[r2SCAN] Ac2AuP2O [C2/m]: gold electric field gradient (Vzz) = 55.3 ×10²¹ V/m², asymmetry parameter η of the Au EFG tensor = 0.45, absolute value of eQV_zz/h at the gold nucleus = 732 MHz, frequency of the uppermost Au NQR line = 378 MHz, asymmetry parameter η of the O EFG tensor = 0.04
[r2SCAN] RbPtTeO6 [P312]: spin stiffness D = 21 meV Å², exchange stiffness coefficient = 0.06 pJ/m
[r2SCAN] SrGe3 [I4/mmm]: daylight transmittance of a 10 nm film = 24 %
[r2SCAN] BaAuAl2Si [I4mm]: gold electric field gradient (Vzz) = -4.29 ×10²¹ V/m², asymmetry parameter η of the Au EFG tensor = 0.00
[r2SCAN+U] Na2EuZnSb2 [Pmc21]: Curie-Weiss temperature θCW = -2.0 K
[r2SCAN] TlAg2AuF8 [P-1]: absolute value of eQV_zz/h at the gold nucleus = 154 MHz, frequency of the uppermost Au NQR line = 78.0 MHz
[r2SCAN with spin–orbit coupling] CrMn2Pt9 [P4/mmm]: MAE/V = -5.50 MJ/m³, MAE = -2.0 meV per magnetic atom
[r2SCAN+rVV10 with HSE06 band edges] F-43m GaN(110) on Im-3 IrSb3(110): valence band lineup (GaN measured from IrSb3) = -1.88 eV, conduction band lineup (GaN measured from IrSb3) = 0.43 eV
[r2SCAN+rVV10] tetragonal Ti2N(110) with a hexagonal NiSb(0001) overlayer (remark: the work of separation and contact potential missed their lab checks): work of separation = 3.81 J/m², V_CPD = 1.03 eV
[HSE06 with spin–orbit coupling] GaN/In0.125Al0.375Ga0.5N on GaN(10−10) (remark: the electron barrier from the first layer into the second missed its lab check): conduction band lineup (In0.125Al0.375Ga0.5N measured from GaN) = 0.023 eV
[r2SCAN] Sr2NiIr3Ga4 [P-4m2]: absolute value of eQV_zz/h at the nickel nucleus = 1.45 MHz, frequency of the uppermost Ni NQR line = 0.727 MHz
[r2SCAN with spin–orbit coupling] Cs2Li2CoO4 [P-1]: local orbital moment on Co with [1 −0.60 −0.96] as the spin quantisation axis = 0.039 μB, local orbital moment on Co with [1 0.52 0.08] as the spin quantisation axis = 0.038 μB